DFT results

1. RuH(PF3)3* → Ru(PF3)3* + H* on Ru(0001): harmonic transition-state theory on rev-vdW-DF2 (remark: this method missed its lab check on barriers) log10 k_fwd (s⁻¹) at 200 °C 11.4, log10 k_fwd (s⁻¹) at 300 °C 11.6, log10 k_fwd (s⁻¹) at 400 °C 11.8, log10 of the reverse rate constant in s⁻¹ at 300 °C, per site at unit coverages 10.3